DFT results

Crystal  System  Functional  Remark  Result
elementary step cyclo[C(C(CH)(CH3))CHCHC(CH3)(O)CHCH]* -> cyclo[C(C(CH)(CH3))CCHC(CH3)(O)CHCH]* + H* on the Ru(10-11) surface  -  optB88-vdW//rev-vdW-DF2  not checked against measurements  reaction energy at infinite separation of the adsorbed species -0.33 eV
F-43m AlAs containing 6.8×10²⁰ cm⁻³ of C_As defects (3.12% of As sites)  periodically repeated neutral dopants, lattice constants fixed at the undoped r2SCAN values, no SOC  DFT (r2SCAN)  not checked against measurements  impurity scattering potential for holes (rms matrix element times cell volume) at q = 0.55 Å⁻¹ and 0.17 eV from the valence band edge 54 eV Å³
shorted metal-ferroelectric-metal structure of Pca2_1 ZrO2(111) with Ru(0001) as top and bottom electrodes  6 cation planes thick, hcp Ru strained to fit the film, abrupt single-domain model, polarization counted from cubic fluorite, with 1 O removed for each outermost cation at its top interface, at the bottom electrode  LDA on r2SCAN+rVV10 geometries  the same calculation in r2SCAN+rVV10 missed its lab check; includes any change in the interface's bonding  switching-induced shift of the electron injection barrier (P away from minus toward the electrode) -0.25 eV
gas-phase dissociative ionization e⁻ + VCl3(OSiMe3) → VCl2(OSiMe3) + Cl⁺ + 2 e⁻  -  B2GP-PLYP-D3(BJ)//ωB97X-D3(BJ)  not checked against measurements  0 K thermochemical threshold energy 16.30 eV